Computed values

When Mo3S3I (R-3) is calculated with r2SCAN+rVV10, the density is 6.04 g/cc, the signed distance to the hull of all other phases (positive above) is 14 meV/atom, the atomisation energy per atom is 4.84 eV/atom and the density of states at the Fermi level is 0.58 per eV per atom.

We ran r²SCAN on CuHg₂GaSe₄ (I4̄) and found that its density is 6.96 g/cc, its signed distance to the hull of all other phases (positive above) is 2 meV/atom and its atomisation energy per atom is 2.64 eV/atom.

When Pr₂MoC₂ (P4₂/mnm) is calculated with r²SCAN, the density is 7.42 g/cc, the signed distance to the hull of all other phases (positive above) is -3 meV/atom and the density of states at the Fermi level is 0.46 per eV per atom.

When Zr₂NbC₃ (Pnma) is calculated with r²SCAN, the density is 6.95 g/cc, the signed distance to the hull of all other phases (positive above) is 14 meV/atom, the atomisation energy per atom is 7.66 eV/atom and the density of states at the Fermi level is 0.25 per eV per atom.

We ran r2SCANh on RuCuGe₂₄Si₃₂P₆ (P1) and found that its density is 3.78 g/cc and its signed distance to the hull of all other phases (positive above) is 105 meV/atom.

We ran r²SCAN on CaO₂ (C2/c) and found that its density is 3.24 g/cc, its signed distance to the hull of all other phases (positive above) is -5 meV/atom and its atomisation energy per atom is 4.75 eV/atom. When CaO2 (I4/mmm) is measured, the density is 3.23 g/cm³.

When CuRuO₄ (P2₁/c) is calculated with r²SCAN, the density is 6.26 g/cc, the signed distance to the hull of all other phases (positive above) is 36 meV/atom, the atomisation energy per atom is 4.44 eV/atom and the density of states at the Fermi level is 0.55 per eV per atom.

We ran r²SCAN on Ti₂WIn (P4/mmm) and found that its density is 9.41 g/cc, its signed distance to the hull of all other phases (positive above) is -32 meV/atom, its atomisation energy per atom is 5.15 eV/atom and its density of states at the Fermi level is 0.60 per eV per atom.

When Ruddlesden–Popper Ba₃Zr₂O₇ is calculated with r²SCAN, the density is 6.07 g/cc, the signed distance to the hull of all other phases (positive above) is -1 meV/atom and the atomisation energy per atom is 6.57 eV/atom.

When Na₂Th₃Te₆ (C2/m) is calculated with r2SCAN+rVV10, the density is 6.61 g/cc, the atomisation energy per atom is 4.62 eV/atom and the density of states at the Fermi level is 0.635 per eV per atom.

When Ho₂FeAl₈ (P4/mmm) is calculated with r²SCAN, the density is 5.10 g/cc, the signed distance to the hull of all other phases (positive above) is 24 meV/atom and the density of states at the Fermi level is 0.28 per eV per atom.

When RbAlO₂ (Fd3̄m) is calculated with r2SCAN+rVV10, the density is 3.74 g/cc, the signed distance to the hull of all other phases (positive above) is 27 meV/atom and the atomisation energy per atom is 5.38 eV/atom.

When AgGa₂AsSe₂ (Cc) is calculated with r2SCAN+rVV10, the density is 5.55 g/cc, the signed distance to the hull of all other phases (positive above) is 38 meV/atom and the atomisation energy per atom is 3.39 eV/atom.

We ran r²SCAN on η-Ti₃N₂ (no spin) and found that its density is 5.11 g/cc, its atomisation energy per atom is 6.39 eV/atom and its density of states at the Fermi level is 0.345 per eV per atom.

We ran r2SCAN+rVV10 on CaMg₂As₂ (P3̄m1) and found that its density is 3.43 g/cc, its signed distance to the hull of all other phases (positive above) is -112 meV/atom and its atomisation energy per atom is 3.53 eV/atom. Measurements on CaMg2As2 (P-3m1) find a density of 3.4 g/cm³ (Al2CaSi2 type, X-ray density).

When CdTiO₃ (Pna2₁) is calculated with r²SCAN, the density is 6.27 g/cc, the signed distance to the hull of all other phases (positive above) is 27 meV/atom and the atomisation energy per atom is 5.36 eV/atom. As measured, CdTiO3 (orthorhombic, Pnma) has a density of 6.5 g/cm³ (298 K).

When NiBe₃ (I4/mmm) is calculated with r²SCAN, the density is 4.26 g/cc, the signed distance to the hull of all other phases (positive above) is 12 meV/atom, the atomisation energy per atom is 4.30 eV/atom and the density of states at the Fermi level is 0.23 per eV per atom.

When WIr₄ (R3̄m) is calculated with r²SCAN, the density is 21.79 g/cc, the signed distance to the hull of all other phases (positive above) is 251 meV/atom, the atomisation energy per atom is 7.34 eV/atom and the density of states at the Fermi level is 0.89 per eV per atom.

We ran r2SCAN+rVV10 on CsMo3Te3 (P63/m) and found that its density is 6.52 g/cc, its signed distance to the hull of all other phases (positive above) is -47 meV/atom and its atomisation energy per atom is 4.36 eV/atom.

We ran r²SCAN on CsCl-type IrAl and found that its density is 13.60 g/cc, its signed distance to the hull of all other phases (positive above) is -131 meV/atom, its atomisation energy per atom is 6.39 eV/atom and its density of states at the Fermi level is 0.18 per eV per atom. Measurements on it find a density of 13.709 g/cm³ (X-ray).

We ran r²SCAN on In₃Mo₁₅Se₁₉ (P2₁/m) and found that its density is 6.51 g/cc, its signed distance to the hull of all other phases (positive above) is 2 meV/atom, its atomisation energy per atom is 4.37 eV/atom and its density of states at the Fermi level is 0.38 per eV per atom.

We ran r2SCAN+rVV10 on Ca₄N₂HI (R3̄m) and found that its density is 3.44 g/cc, its signed distance to the hull of all other phases (positive above) is 21 meV/atom and its atomisation energy per atom is 3.97 eV/atom.

When Os3AlSi2 (P4/mmm) is calculated with r²SCAN, the density is 14.05 g/cc, the signed distance to the hull of all other phases (positive above) is -1 meV/atom, the atomisation energy per atom is 6.65 eV/atom and the density of states at the Fermi level is 0.36 per eV per atom.

When Fe₃PdN (Pm3̄m) is calculated with r²SCAN, the density is 8.38 g/cc, the signed distance to the hull of all other phases (positive above) is -29 meV/atom, the atomisation energy per atom is 4.72 eV/atom and the density of states at the Fermi level is 0.66 per eV per atom.